DFT results

Q: What does HSE give for Ge2N2O (Cmc21, orthorhombic)?
A: The calculated Eg (direct) is 4.603 eV.

Task: estimate the DD-RSH-CAM result for beta-TeO3.
Answer: calculated Eg (direct) 3.945 eV

Task: estimate the SG4 result for Al10TaW (P312, trigonal).
Answer: electronic DOS in a window of about ±0.4 eV centered on the Fermi energy 0.393 states/eV per atom

Q: What does GGA-PBEsol give for CaSb2ZrO6 (R3, rhombohedral)?
A: The bulk modulus B0 is 33 GPa.

Task: estimate the GGA-PBEsol result for Zn6CuMn (P4/mmm, tetragonal) (remark: doubtful: it relaxed to a cell whose proportions differ from the given one's by over 8%).
Answer: calculated band-gap energy 0.00 eV

Q: What does HISS give for CuSn2O2Cl2 (C2/m, monoclinic)?
A: The magnetic moment is 0.14 Bohr magnetons per atom.

Task: estimate the rVV10 result for Hf3Se4Te2 (P3m1, trigonal).
Answer: enthalpy of formation -1.10 eV per atom

Q: What does rVV10 give for Bi2GeSb2Te7 (P-3m1, trigonal) (remark: doubtful: the gap is so narrow that the bands may be inverted)?
A: The direction-averaged hole mass mh (harmonic mean) is 0.078 m₀.

Task: estimate the r²SCAN result for scheelite-type ZrSiO4 (at 5 GPa).
Answer: volumetric change -1.940 %

Q: What does HSE give for ThZnLi2Te4 (P2/m, monoclinic)?
A: The volume is 28.0 Å^3/atom.

Q: What does PET-MAD-S 1.6 (machine-learned potential) give for LaSrSi4 (I-4m2, tetragonal) (remark: without LO-TO splitting)?
A: The top zone-centre optical mode is 424 1/cm.

Task: estimate the LAK result for AgMg5 (R32, rhombohedral).
Answer: volume 21.0 Å^3/atom

Task: estimate the r2SCAN+rVV10 result for MoMgO4 (C2/c, monoclinic) (remark: doubtful).
Answer: direction-averaged hole mass mh (harmonic mean) 1.452 m₀

Q: What does rVV10 give for CN2OS2 (P212121, orthorhombic) (at 1 GPa)?
A: The calculated band-gap energy is 2.01 eV.

Q: What does SOGGA give for SnNbTa (I4mm, tetragonal)?
A: The calculated band-gap energy is 0.00 eV.

Task: estimate the r²SCAN result for NbTa3 (Fm-3m, cubic).
Answer: total EPC strength λ 1.124 and mean free path le of conduction electrons at room temperature 3.015 nm

Task: estimate the PET-OMat-S (machine-learned potential) result for Li4Cl3Br (Pm-3m, cubic) (+1.2% biaxial strain in the (001) plane) (remark: without LO-TO splitting).
Answer: top zone-centre optical mode 296 1/cm

Task: estimate the r²SCAN result for BiY2O2 (I4/mmm, tetragonal).
Answer: a-axis length 3.869 Å, lattice parameter c 13.49 Å, density 6.888 g/cm3, mean nearest-neighbour (NN) spacing 2.491 Å, smallest first-neighbour distance of yttrium 2.225 Å and longest center-to-vertex distance in the Y coordination polyhedron 2.225 Å
As measured, it has a = 3.872, c = 13.233 Å (ThCr2Si2 type, polycrystal, nominal O content x = 1.2, reductive, powder XRD Rietveld).

Task: estimate the HSE result for Sn6Cu3NiCo2 (R-3, rhombohedral) (at 12 GPa).
Answer: volume 16.1 Å^3/atom

Q: What does HSE give for LuCaSeS (R3m, rhombohedral)?
A: The lowest zone-center optical phonon frequency (negative if imaginary) is 134.3 1/cm.

Q: What does HSE give for Zn2FeZr3 (P4/mmm, tetragonal)?
A: The enthalpy of formation is -0.19 eV per atom.

Q: What does GGA-PBEsol give for AlSr2AsO6 (Fm-3m, cubic)?
A: The electron effective mass is 0.28 m₀.

Q: What does MACE-MPA-0 (machine-learned potential) give for ReMoV2 (F-43m, cubic) (remark: without LO-TO splitting)?
A: The top zone-centre optical mode is 277 1/cm.

Q: What does r2SCAN+D3(BJ)-ATM give for In5PdSc (P4/mmm, tetragonal)?
A: The calculated band-gap energy is 0.00 eV.

Q: What does N12 give for Zn2PdHf (P4/mmm, tetragonal)?
A: The electronic DOS in a window of about ±0.2 eV centered on the Fermi energy is 0.570 states/eV per atom and the ⟨vF⟩ is 5.426 10⁵ m/s.

Q: What does r²SCAN give for NbScO4 (Pnc2, orthorhombic)?
A: The enthalpy of formation is -3.35 eV per atom.

Task: estimate the HSE12s result for Sn2Rh (I4/mcm, tetragonal).
Answer: calculated band-gap energy 0.00 eV
As measured, it has a band gap of 0 eV (C16, a metal, no gap).

Task: estimate the MACE-MPA-0 (machine-learned potential) result for PbAgF6 (P-1, triclinic).
Answer: volume 17.0 Å^3/atom

Q: What does DFT-LDA give for Pt2Ta (Immm, orthorhombic)?
A: The enthalpy of formation is -0.77 eV per atom.

Q: What does GGA-PBEsol give for MgPbCdCuTe4 (P2/m)?
A: The ΘD (elastic) is 188.8 K.

Task: estimate the HSE result for CoSc6O12 (R-3, rhombohedral) (remark: doubtful: the run may have ended in a false, metastable or unconverged electronic or spin state).
Answer: calculated band-gap energy 0.00 eV

Q: What does r²SCAN give for Ag6TaNbS8 (P-4m2)?
A: The volume is 27.9 Å^3/atom.